- Y2In2AlN5 (space group R-3m): LDA calculated band gap 1.27 eV
- sodium tantalum bismuth oxide Na2TaBiO6 (space group R3): DD-RSH-CAM calculated band gap 4.01 eV